Calculated properties

K<sub>2</sub>LiF<sub>3</sub> [C2/c] by PBEsol+D3(BJ) => maximum zone-centre phonon frequency ω<sub>max</sub> of the modelled cell 401.2 cm^-1
Zr<sub>3</sub>NiO [Cmcm], +1% biaxial strain parallel to (001) by optB88-vdW => N(E) within ~0.2 eV of E<sub>F</sub> 0.724 states/eV per atom
LiBa<sub>2</sub>AgAs<sub>2</sub> [P-6m2] by mTASK => conduction-band effective mass 0.11 m₀
half-Heusler ScPdSb [F-43m], +1% biaxial strain in the (001) plane by vdW-DF-C09 => theoretical E<sub>g</sub> (direct) 1.118 eV
Y<sub>3</sub>ZnIn<sub>2</sub>Al<sub>3</sub> [P-62m] by r2SCAN => electron-phonon resistivity at 300 K 32.7 uOhm cm
La2AuCu [Fm-3m] by r2SCAN => mean atomic volume 25.7 Å³/atom
NaLuO<sub>2</sub> [P6<sub>3</sub>/mmc], P = 2 GPa by HSE06 => theoretical bandgap 5.40 eV
Hf<sub>6</sub>Ga<sub>2</sub>C [P4/mmm], same cell size and shape as Ti<sub>6</sub>Ga<sub>2</sub>C by HSE12s => theoretical bandgap 0.00 eV
Al<sub>2</sub>PSb [Pmc2<sub>1</sub>], +2.4% uniaxial deformation along [001] by r²SCAN+D3(BJ)-ATM => elastic strain energy 5.980 meV per atom, uniaxial stress (tension positive) 3.268 GPa
HfAuNiZn [F-43m] by HSE06 => lowest ω<sub>opt</sub>(Γ) (< 0 if imaginary) 68.37 cm^-1
BiGaO3 [Pmc21] by TASK (remark: doubtful) => m<sub>h</sub>* (harmonic average over directions) 2.572 m₀
Cs<sub>2</sub>BaCaZnSe<sub>4</sub> [Cm], +2% biaxial strain parallel to (010) by HSE06 => theoretical bandgap 2.53 eV
MgFeF<sub>6</sub> [R-3], +0.8% biaxial strain parallel to (0001) by r2SCAN (remark: doubtful: two programs disagree under PBEsol) => unit cell dimension a 5.070 Å, c 13.17 Å
Ti<sub>2</sub>SiC [P4/mmm] by PBEsol => N(E) within ~0.4 eV of E<sub>F</sub> 0.260 states/eV per atom, maximum zone-centre phonon frequency ω<sub>max</sub> of the modelled cell 548.5 cm^-1
Ga<sub>3</sub>AlP<sub>3</sub>N [Pmm2] by PBEsol (remark: without LO-TO splitting) => maximum zone-center phonon frequency (no LO-TO splitting) 520 cm^-1
Na<sub>2</sub>SrGeCl<sub>6</sub> [R3] by BLYP (remark: doubtful) => conduction-band effective mass 1.83 m₀